Calculated properties

aqueous species Ru(C2H3O2)2(H2O)4⁺, octahedral, doublet, ligand bound by 2 carboxyl O; ligand, in any protonation state: acetate / B3LYP-D4/C-PCM with no outer waters / highest harmonic vibrational frequency 3793 cm⁻¹
platinum silicide (Pnma, orthorhombic), (110) facet, outer planes as cut: Si/Si/Pt2/Si at depths of 0.0/0.4/1.0/1.5 Å, axes: 5.7 × 3.6 × 6.0 Å / RPBE//rev-vdW-DF2 (remark: not checked against measurements) / surface energy γ (at mid-range chemical potentials) 1.17 J/m^2
low-density non-crystalline InGaZnO4 (mass density 4.75 g/cm³), In atom (neighbours O at 2.02, 2.04, 2.16, 2.21 and 2.41 Å; nearest metal Ga at 3.11 Å; 4.9 Å from the defect) at an O vacancy (charge +1; the missing O was bonded to 1 In and 3 Zn; nearest metals In at 2.1 Å, Zn at 2.1 Å, Zn at 2.4 Å, Zn at 3.0 Å and Zn at 3.1 Å) / r²SCAN (remark: not checked against measurements; a learned potential made the glass; it may ionize in a larger cell; this method's Ga and In couplings were 30 to 70% too small in two measured radicals; the isotropic part lacks core polarization; this form is never the stable one in HSE06) / A_iso(¹¹⁵In) 128 MHz / ¹¹⁵In hyperfine interaction along the principal axis of weakest coupling 124 MHz / intermediate-magnitude principal value of the ¹¹⁵In hyperfine tensor 125 MHz / principal hyperfine parameter Aii of ¹¹⁵In (largest in magnitude) 135 MHz
β-Si3N4(0001) with 6.0 surface NH2 and 6.0 surface NH species per square nanometre, reaction N-H* + WCl5 → N-WCl4* + HCl (first ligand exchange), 1.50 nm² cell / HSE06-D3(BJ)//r2SCAN+rVV10 (remark: not checked against measurements; includes a rearrangement after desorption; other bonds change too) / desorption energy of the volatile product -0.75 eV
isolated neutral P–Lu atom pair, lowest electronic state found, relative to the separate atoms / scalar-relativistic CCSD(T) (remark: not checked against measurements) / interaction potential at an internuclear distance of 1 Å 120.7 eV / interaction potential at an internuclear distance of 1.1 Å 76.70 eV / interaction potential at an internuclear distance of 1.2 Å 48.73 eV / interaction potential at an internuclear distance of 1.3 Å 31.24 eV / interaction potential at an internuclear distance of 1.5 Å 12.98 eV / interaction potential at an internuclear distance of 1.6 Å 7.914 eV
Zr-Al compound ZrAl (Cmcm, orthorhombic), 0.2 at.% excess Al / RPBE + transition-state theory with r2SCAN vibrations (remark: the same calculation in r2SCAN missed its lab check on diffusion in compounds; a lower path may exist) / activation energy for net-transport (not tracer) diffusion of Zr along the b axis at 300 °C 3.66 eV / log10 of the mass-transport (non-tracer) diffusion coefficient of Zr along the b axis in cm²/s at 100 °C -53.0 / log10 of the mass-transport (non-tracer) diffusion coefficient of Zr along the b axis in cm²/s at 300 °C -35.8 / log10 of the mass-transport (non-tracer) diffusion coefficient of Zr along the b axis in cm²/s at 400 °C -31.0
60°-aligned WSe2 (bottom)/MoSe2 (top) heterobilayer with stacking order AbA-CbC, sites lettered from the bottom, anions in capitals, strained to a common lattice / HSE06 on r2SCAN+rVV10 geometries (remark: not checked against measurements) / calculated VBM–CBM gap 1.70 eV
HCO_ad → CO_ad + H_ad on TiSi2(021) (C49 phase, Si termination, axes b > c > a) / harmonic transition-state theory on rev-vdW-DF2 (remark: this method missed its lab check on barriers) / log10 k_fwd (s⁻¹) at 200 °C 4.9 / log10 k_fwd (s⁻¹) at 300 °C 6.3 / log10 k_fwd (s⁻¹) at 400 °C 7.3 / log10 of the backward rate constant in site⁻¹ s⁻¹ at 300 °C and unit coverages 4.2
BaCuSn2 (Cmcm), r2SCAN structure, axes c < a < b / HSE06 / areal ballistic conductance for transport normal to the (001) plane 0.472 ×10¹⁵ S/m² / areal ballistic conductance for transport normal to the (100) plane 0.445 ×10¹⁵ S/m² / areal ballistic conductance for transport normal to the (010) plane 0.201 ×10¹⁵ S/m² / areal ballistic conductance for transport normal to the (110) plane 0.443 ×10¹⁵ S/m² / areal ballistic conductance for transport normal to the (101) plane 0.427 ×10¹⁵ S/m² / areal ballistic conductance for transport normal to the (011) plane 0.466 ×10¹⁵ S/m²
Hf(NMe2)4 adsorbed on Mo(110), with half a layer of O in threefold hollows (2×1), coverage 0.89 per nm², intact / rev-vdW-DF2 (remark: not checked against measurements; partly dissociated, with a bond stretched by over 18%; at best metastable, as a reacted form is lower in r2SCAN+rVV10) / adsorption energy, negative when adsorption is favourable -2.78 eV
the gas-phase dissociative ionization e⁻ + SiMe3Et → SiMe3 + C2H5⁺ + 2 e⁻ / PBE0-D3(BJ)//ωB97X-D3(BJ) (remark: not checked against measurements) / thermochemical threshold Eth(0 K) 11.74 eV
O2 on the fluorinated anatase TiO2(101) surface, terminal F 5.2 nm⁻², bridging F 5.2 nm⁻², coverage 0.86 per nm², intact / ωB97M-V//r2SCAN+rVV10 (remark: not checked against measurements) / adsorption energy, negative when adsorption is favourable -0.13 eV
a 4-atom Sn cluster on bare GaN(10-10), lowest form found, unreacted with the surface / rev-vdW-DF2 (remark: the same calculation in r2SCAN+rVV10 missed its lab check) / per-atom dissociation energy of the supported cluster into isolated adatoms 0.62 eV / detachment energy of one atom to an isolated adatom 1.13 eV / energy to split into supported clusters of 2 and 2 atoms 1.41 eV
atomic O on Si-terminated IrSi(011) (axes b < a < c) / r2SCAN+rVV10//rev-vdW-DF2 (remark: the same calculation in rev-vdW-DF2 missed its lab check) / formation energy ΔEf with respect to gaseous H2O and H2 0.15 eV
reaction Ru(CO)5(g) + 2 [Al(CH3)2Cl]2(g) → RuAl2(s) + 2 Al(CH3)Cl2(g) + 5 CO(g) + 6 CH3(g) / CCSD(T) with measured sublimation enthalpies and rev-vdW-DF2's formation energy of the solid / enthalpy change of the reaction at 298 K 12.92 eV
clean tungsten (110) surface, isopropoxodimethylaluminium adsorbed on a full inhibitor layer of acetylacetone (enol) (bound by Hacac → C5H7O2* + ½ H2; 2.7 per nm²), 1.48 nm² cell / rev-vdW-DF2//r2SCAN+rVV10 (remark: not checked against measurements) / adsorption energy for molecular (undissociated) adsorption, negative if favourable -0.50 eV
amorphous oxide with a metal composition of In:Ga:Zn = 1:3:2, O atom (neighbours Ga at 1.82 Å (which has 3 O), In at 2.08 Å (5 O), In at 2.14 Å (6 O); 3.2 Å from the defect) at an O vacancy holding one H (charge 0; as H on metal; the missing O was bonded to 1 In, 1 Ga and 1 Zn; nearest metals Zn at 1.8 Å, Ga at 1.8 Å, In at 2.5 Å, Ga at 3.1 Å and Zn at 3.2 Å) / r²SCAN (remark: not checked against measurements; a learned potential made the glass; this form is never the stable one in HSE06) / ¹⁷O a_iso -46.1 MHz / ¹⁷O hyperfine principal value (smallest in magnitude) -36.7 MHz / ¹⁷O hyperfine coupling Ayy (intermediate-magnitude principal value) -37.0 MHz / principal ¹⁷O HFCC (largest in magnitude) -64.7 MHz
nickel monosilicide (Pnma, orthorhombic), P at the Ni position (PNi) / PBEsol + defect scattering theory (remark: not checked against measurements) / direction-averaged residual resistivity per atomic percent in the dilute limit 30.8 μΩ cm per at.%
OH-terminated amorphous SiO2 (4.1 OH nm⁻²), inhibitor layer of pyridine (bound by pyridine → pyridine*), 1.45 nm² cell, 0.7 molecules per nm² / transition-state theory on rev-vdW-DF2//r2SCAN+rVV10 (remark: r2SCAN+rVV10 missed its lab check on layers' densities and losses; one patch of a glass that a learned potential made; the slab has a lower form; this layer may not form) / lg(k_des/s⁻¹), molecular desorption, T = 150 °C 4.1 / lg(k_des/s⁻¹), molecular desorption, T = 250 °C 6.5 / lg(k_des/s⁻¹), molecular desorption, T = 350 °C 8.1 / lg(k_des/s⁻¹), molecular desorption, T = 450 °C 9.3
isolated neutral O–Au atom pair, lowest electronic state found, spin-unrestricted / scalar-relativistic r2SCAN / expectation value of the S² operator with the atoms 1.8 Å apart 0.76
polar Pca2_1 Hf0.5Zr0.5O2(001) slab between the (110) faces of two tantalum electrodes shorted together, 8 cation planes thick, ordered alloy, bcc Ta strained to fit the film, abrupt single-domain model, polarization counted from cubic fluorite, planes counted from the interface that the polarization points away from / r2SCAN+rVV10 (remark: not checked against measurements) / mean net Bader charge on the cations of cation layer 7 2.66 e / mean net Bader charge on the cations of cation layer 8 2.22 e
clean Si(001)-2x1, one subsurface P just under the site, reaction PH3(g) → PH2* + H* (dissociative adsorption) at the two atoms of one dimer (bare Si and bare Si), 2.36 nm² cell / transition-state theory on HSE06-D3(BJ)//r2SCAN+rVV10 (remark: r2SCAN+rVV10 missed its lab check on barriers; its electronic state is in doubt; the adsorbed state is at another site) / log10(k/s⁻¹) from the adsorbed state at 400 °C 7.3 / log10(k/s⁻¹) from the adsorbed state at 600 °C 8.4 / log10(k/s⁻¹) from the adsorbed state at 800 °C 9.1 / log10(k/s⁻¹) from the adsorbed state at 1000 °C 9.6
otherwise clean Si(001)-2×1, calculated in a cell of four dimers, reaction Cl* + H* → HCl(g) (recombinative desorption) at neighbouring atoms of two dimers in one row (Si-Cl and Si-H), 1.18 nm² cell / RPBE//r2SCAN+rVV10 (remark: not checked against measurements) / reaction energy to the separated products 2.04 eV
dissociative (e,2e) ionization of gas-phase SnCl4(PH3) to PH3⁺ and neutral SnCl4 / PBE0-D3(BJ)//ωB97X-D3(BJ) (remark: not checked against measurements) / thermochemical threshold Eth(0 K) 9.88 eV
hexagonal La2O3 (P-3m1), Ga migration by the vacancy mechanism, path: the lowest for long-range travel within one plane, on La's site, paired with a vacancy of La, charge -3 / PBEsol (remark: a rival form or path lies close; not checked against measurements) / ΔVm (> 0 if the migration barrier rises under compression) 6.5 Å³ / rate of change of the diffusion barrier with equibiaxial tensile strain in the (001) plane 68 meV/% / minimum strain derivative of the migration barrier over orientations, uniaxial stress along [100] (tensile strain positive) -7 meV/% / max. dE_m/dε over orientations (uniaxial stress ∥ [100], tensile ε > 0) 33 meV/%
gaseous AlMe3(py), py: pyridine / PBE0-D3(BJ) / Al-C internuclear separation (center-ligand) 1.981 angstrom / Al-N internuclear separation (center-ligand) 2.057 angstrom / q(Al) of the central atom, IAO 1.06 e / central-atom Al charge from Bader charge analysis 2.35 e
inverse perovskite Ba3PbO, r2SCAN structure / PBEsol + Boltzmann transport with a constant mean free path (remark: not checked against measurements; without dispersion, so weakly bound layers or chains may lie too far apart; its Fermi surface is small, so slight doping could change this greatly; it has a gap, or nearly one, in some functional, so may be no metal) / Δρ⊥/ρ0 (orbital, averaged over three axes, Bλ = 100 T·nm) 18 % / Δρ⊥/ρ0 (orbital, averaged over three axes, Bλ = 1000 T·nm) 340 % / orbital contribution to the longitudinal magnetoresistance at Bλ = 100 T nm, averaged over x, y and z 3.5 % / orbital contribution to the longitudinal magnetoresistance at Bλ = 1000 T nm, averaged over x, y and z 17 %
amorphous oxide with a metal composition of In:Ga:Zn = 3:1:1, 10 non-hydroxyl O atoms (those within 4 Å of the defect) at interstitial H (charge +1; as a hydroxyl; nearest metals In at 2.5 Å, In at 2.8 Å, In at 2.9 Å, In at 3.1 Å and In at 3.1 Å) / r²SCAN (remark: not checked against measurements; a learned potential made the glass; without the cell's charged background, about 0.2 eV higher per unit of positive charge) / mean initial-state ΔEB(O 1s) relative to the same atoms with no defect 0.14 eV
(0001)-oriented α-Al2O3 with a hydroxylated surface (15.3 bridging OH sites/nm²), band of the bend of CH bonded to two C (the 6th highest in wavenumber of 7 such; one mode per cell) at the reacting site after the step O-H* + Hf(MeCp)2Me(OMe) → O-Hf(MeCp)2(OMe)* + CH4, 1.4 nm² cell / PBEsol (remark: not checked against measurements; the product may have lower forms; rough, from few k-points) / infrared intensity per cell, sum of the two in-plane polarizations 30 km/mol
freestanding ZrO2 membrane with (100) faces and 6 cation layers, derived from the antipolar orthorhombic Pbca polymorph, indexed on a 10.1 × 5.3 × 5.1 Å cell, at +3% biaxial strain, bare / r2SCAN+rVV10 (remark: not checked against measurements; it may have no barrier to the lower form; only metastable) / distance between cation planes 1 and 2, counting inward from the surface (average of top and bottom faces) 2.185 angstrom / distance between cation planes 2 and 3, counting inward from the surface (average of top and bottom faces) 2.668 angstrom / distance between cation planes 3 and 4, counting inward from the surface (average of top and bottom faces) 2.230 angstrom
alpha-Ga2O3 (R-3c), Sb on Ga's site, charge +2, no free-carrier scattering, averaged over directions / HSE06 (partly with r2SCAN force constants) + T-matrix and Boltzmann transport (remark: the same calculation in r2SCAN missed its lab check on dopants that give free carriers; the defect's scattering is probably a little low) / phonon thermal conductivity at room temperature and a defect density of 1 × 10¹⁷ cm⁻³ 14.7 W m-1 K-1 / lattice thermal conductivity at room temperature for a defect concentration of 1 × 10¹⁸ cm⁻³ 14.7 W m-1 K-1 / κ_lat(300 K) at a defect concentration of 1×10¹⁹ cm⁻³ 14.6 W m-1 K-1 / 300 K lattice thermal conductivity at a defect density of 1E20 cm-3 13.8 W m-1 K-1 / 300 K lattice thermal conductivity at a defect density of 1E21 cm-3 10.0 W m-1 K-1
splitting of a free GeHFCl2 molecule into neutral GeHFCl and Cl fragments / r2SCAN-D4//ωB97X-D3(BJ) (remark: not checked against measurements) / BDE at 0 K 3.97 eV